DFT results

compound & space group & system & functional & remark & E$_{surf}$ [J m⁻²] \\
\hline
orthorhombic Ag$_2$SiSe$_3$ (100) surface & #36 & film 12.0 angstroms in thickness & HSE06 & - & 0.08 \\
orthorhombic PtRh$_2$V (100) surface & #40 & film 8.6 angstroms in thickness & PBEsol & - & 2.49 \\
CaBiO2I & Cmcm & (110) surface, 20.9 Å film & r2SCAN & - & 0.64 \\
orthorhombic PbTe$_2$ (001) surface & #58 & film 9.5 angstroms in thickness & PET-OMat-S (machine-learned potential) & - & 0.18 \\
Li2O & Pnma & (001) surface, 11.7 Å film & WC & doubtful: it includes the strain energy of another functional's geometry & 0.67 \\
MgGaNO & Pca21 & (100) surface, 14.0 Å film & SOGGA & doubtful: it includes the strain energy of another functional's geometry & 1.61 \\
tetragonal Cu$_7$Ag$_3$ (110) surface & #123 & film 8.0 angstroms in thickness & MACE-MPA-0 (machine-learned potential) & - & 1.07 \\
orthorhombic SnAg$_2$Ca (100) surface & #59 & film 12.2 angstroms in thickness & LDA & doubtful: it includes the strain energy of another functional's geometry & 0.93 \\
monoclinic Zn$_2$SnMgO$_4$ (010) surface & #8 & film 5.0 angstroms in thickness & PBEsol & - & 0.59 \\
orthorhombic Cu$_2$NiSc$_3$ (010) surface & #65 & film 20.2 angstroms in thickness & mBEEF & doubtful: it includes the strain energy of another functional's geometry & 1.33 \\
GdPdSb2 & P4/nmm & (101) surface, 8.0 Å film & HSE06 & doubtful: it includes the strain energy of another functional's geometry & 0.82 \\
Rb2KOCl & Cmcm & (110)-oriented surface, slab thickness = 3.9 Å & PET-OMAD-S (machine-learned potential) & - & 0.24 \\
rhombohedral SnPd$_4$Y$_2$ (10$\bar{1}$1) surface & #166 & film 7.7 angstroms in thickness & PBEsol & - & 1.38 \\
orthorhombic IrGe (100) surface & #62 & film 11.1 angstroms in thickness & SOGGA & doubtful: it includes the strain energy of another functional's geometry & 2.47 \\
orthorhombic Al$_2$InN$_3$ (100) surface & #44 & film 9.6 angstroms in thickness & HSE06 & - & 1.95 \\
monoclinic AlZr$_2$Si$_2$ (010) surface & #15 & film 10.4 angstroms in thickness & r2SCAN & - & 1.70 \\